Computed values

compound; space group; method; result
L12 FePd3; -; r²SCAN; "optical dielectric constant (real part, 633 nm) -12; absorptive part ε2 of the complex permittivity for 633 nm light 32"
Rb2CaSe2; Ibam; r²SCAN+rVV10; heat of formation -1.62 eV/atom
La3MoO7; Cmcm; r²SCAN+U; volumetric mass density 6.26 g/cm³
TlMn3(CO3)4; R32; r²SCAN+U; "mean Bader atomic volume of thallium 20.6 Å3; mean Bader atomic volume of manganese 10.1 Å3; mean Bader atomic volume of carbon 3.1 Å3; mean Bader atomic volume of oxygen 13.7 Å3"
ordered CaZn2In1.5Al0.5; P-4m2; r²SCAN; "zinc 3d occupation number per atom 10; Zn 3d-band center vs. EF (occupied states) -7.52 eV; indium 5s occupation number per atom 1.5; In 5s-band center vs. EF (occupied states) -5.83 eV; indium 5p occupation number per atom 3.2; In 5p-band center vs. EF (occupied states) -2.45 eV"
ScTiIr; Pnma; r²SCAN; "N(EF) including spin-orbit coupling 0.86 per eV per atom; binding energy per atom relative to free atoms (SOC included) 5.87 eV/atom"
Hg3O2(SO4); P31; r²SCAN shifted to the HSE06 gap; "RI at 589 nm (polarization ⊥ c) 2.11; RI at 589 nm (along c) 1.93"
Sr2Ca3Ge4; P21/c; r²SCAN; "Drude plasma energy ħΩ_p 1.43 eV; Fermi velocity vF (rms) 1.61 ×10⁵ m/s; ρλ 44.5 ×10⁻¹⁶ Ω m²; lowest plasma frequency ωp 1.09 eV; maximum Drude plasma frequency 1.63 eV; resistivity × MFP along the best axis 36.6 ×10⁻¹⁶ Ω m²"